Computed values

[full matrix elements in PBEsol, on HSE06's bands] magnesium mercury zinc sulfide (Mg2HgZnS4) (I-42m), carriers: electrons: electron mobility calculated with full electron–phonon matrix elements = 230 cm2/V·s